Simulation summary

Compound, System, Functional, Adsorption energy of CO by HSE06 [eV]
β1-F₆K₂U, (101̄1)-oriented surface, the study of adsorption in HSE06 (starting from r2SCAN+rVV10's structures), -0.12